First-principles data

t-Hf0.5Zr0.5O2 (001) slab in vacuum (P42/nmc, 6 cation layers), indices based on a 3.6 × 3.6 × 5.2 Å unit cell, layered Hf/Zr ordering, 1 adsorbed HCl per face, 26 Å² surface cell by r²SCAN+rVV10 (remark: not checked against measurements; the film left that phase as it relaxed, and what it became depends on the search) => excess normal force per unit width per face along the 5.06 Å cell edge (positive in tension) -8.84 N/m, excess stress per surface transverse to the 5.06 Å cell edge (positive values tensile) -3.63 N/m, magnitude of the shear component of the excess stress per face along the 5.06 Å axis 2.07 N/m